First-principles data

DFT (r2SCAN) gives a (001) film of Pd2Au4In3 (about 8 Å thick (on the ordered crystal's own axes), with Ga for the outermost In) a DOS near E_F (about ±0.2 eV) of 0.323 states/eV per atom.